Crystal & Symmetry & Theory & Calculated maximum bandgap in the neighbourhood of the Fermi energy [eV] & Calculated HOMO-LUMO gap [eV] \\
\hline
ordered In₀.₅Al₀.₅S & No. 46 & SG4 & 1.203 & 1.203 \\